compound & symmetry & theory & result \\
\hline
ZnLu$_2$S$_4$ & Pnma, #62 & r2SCAN meta-GGA & electron mass (along b) 0.43 m_e; electron mass (along a) 0.48 m_e; electron mass (along c) 2.4 m_e \\
Cs2Na2CeS4 & C2/m & r²SCAN+rVV10 & electron mass (along b) 25 m_e \\
orthorhombic ZnGeN$_2$ & Pna2$_1$, #33 & r2SCAN meta-GGA & electron mass (along c) 0.19 m_e; electron mass (along a) 0.21 m_e; electron mass (along b) 0.22 m_e \\
Pd$_4$Hf$_3$Sb$_4$ & I$\bar{4}$2m, #121 & r2SCAN meta-GGA & electron mass (in the ab plane) 0.31 m_e; electron mass (along c) 0.82 m_e \\
SrCr$_3$O$_{13}$P$_3$ & P2$_1$/m, #11 & r²SCAN+U & electron mass (along a) 1.5 m_e; electron mass (along b) 8.7 m_e \\
ULaKS$_4$ & Imma, #74 & r²SCAN+rVV10 & electron mass (along a) 4.4 m_e; electron mass (along c) 4.7 m_e; electron mass (along b) 9.0 m_e \\
K$_3$Cm(PO$_4$)$_2$ & P2$_1$/m, #11 & r2SCAN meta-GGA & electron mass (along b) 41 m_e \\
V$_2$CuAgO$_6$ & C2/c, #15 & r2SCAN meta-GGA & electron mass (at 10° from the normal to the ab plane) 1.7 m_e; electron mass (along b) 3.6 m_e; electron mass (at 10° from a) 3.8 m_e \\